We ran r²SCAN+U on rhombohedral Mn₃O₂(SO₄) (R3, rhombohedral) and found that its maximum magnetic moment on an individual atom is 3.92 Bohr magnetons, its saturation magnetisation μ_0M_s is 0.00 T and its FM stabilisation energy against the most favourable competing order is -92 meV per magnetic atom.

When hexagonal Ag₃RuCl₆ (P6₃/m, hexagonal) is calculated with r²SCAN+rVV10, the maximum magnetic moment on an individual atom is 0.72 Bohr magnetons and the saturation magnetisation μ_0M_s is 0.05 T.